Computed values

Q: What does DFT-HSE06 give for TaZrC$_2$ in P$\bar{3}$m1?
A: The cell volume per atom is 11.9 Å³ per atom.

Task: estimate the DFT-HSE06 result for Cs3RbMg4Bi4 in I4mm.
Answer: crystal density 5.127 g cm⁻³, average nearest-neighbor distance 3.288 Å, unit cell dimension a 7.098 Å, cell parameter along the c axis 18.23 Å, average bond length from Cs to its 13 closest atoms 4.154 Å and average bond length from Rb to its 13 closest atoms 4.124 Å

Q: What does DFT-PBEsol give for CaCdZnO3 in P21/m?
A: The cell volume per atom is 11.9 Å³ per atom.

Task: estimate the DFT-PBEsol result for Zn$_3$CdBe$_4$Te$_8$ in P3m1.
Answer: θ$_D$ from elastic constants 250.8 K

Q: What does DFT-r2SCAN give for vacancy-ordered double perovskite SnRb$_2$Cl$_6$ in Fm$\bar{3}$m (+2% uniaxial strain along [001])?
A: The minimum optical phonon frequency ω$_{min}$ at the Γ point (imaginary modes negative) is 18.35 cm^-1, the relative permittivity ε$_r$ (electronic contribution, averaged over directions) is 2.722 and the static refractive index n(0) averaged over directions is 1.650.
Measurements on unstrained SnRb2Cl6 (Fm-3m) find a refractive index of 1.658 (at 589 nm).

Q: What does DFT-r2SCAN give for HgCs$_2$Te$_2$ in I4/mmm?
A: The effective mass of electrons is 0.42 m_e.

Q: What does DFT (LDA) give for AuNb$_4$C$_2$S in P$\bar{6}$m2?
A: The cell volume per atom is 14.0 Å³ per atom.

Task: estimate the DFT-r2SCAN result for CsMgRbF$_4$ in I4mm (on the lattice of RbMgTlF4).
Answer: computed VBM–CBM gap 7.44 eV

Task: estimate the SevenNet-l3i5 (machine-learned potential) result for PdFeP in P4/nmm (remark: without LO-TO splitting).
Answer: highest-frequency Γ mode without LO–TO splitting 412 cm^-1

Q: What does MS0 give for BiGaTe$_2$ in R$\bar{3}$m?
A: The cell volume per atom is 29.9 Å³ per atom.

Task: estimate the DFT-r2SCAN result for ZnKP in P4/nmm.
Answer: unit cell dimension a 4.185 Å, cell parameter along the c axis 7.673 Å, crystal density 3.348 g cm⁻³ and average nearest-neighbor distance 2.748 Å

Q: What does PET-OMAD-S (machine-learned potential) give for γ-MoC in P$\bar{6}$m2 (+1% biaxial strain in the (0001) plane)?
A: The minimum optical phonon frequency ω$_{min}$ at the Γ point (imaginary modes negative) is 568.1 cm^-1.

Task: estimate the DFT-PBEsol result for Mn2CoGe in F-43m (-1% biaxial strain in the (001) plane).
Answer: computed VBM–CBM gap 0.00 eV

Q: What does DFT-PBEsol give for Na2CdGeSeS3 in Cm?
A: The static dielectric constant κ is 14.6.

Q: What does DFT-r2SCAN give for Al$_5$InN$_4$As$_2$ in R3?
A: The unit cell dimension a is 6.016 Å, the cell parameter along the c axis is 18.12 Å, the crystal density is 3.997 g cm⁻³, the average nearest-neighbor distance is 1.981 Å, the shortest bond length from N to its first coordination sphere is 1.824 Å and the longest N bond length in the first coordination shell is 1.930 Å.

Q: What does DFT (LDA) give for Sn$_2$Li$_2$BrCl$_5$ in P1 (remark: doubtful)?
A: The effective mass of electrons is 1.01 m_e.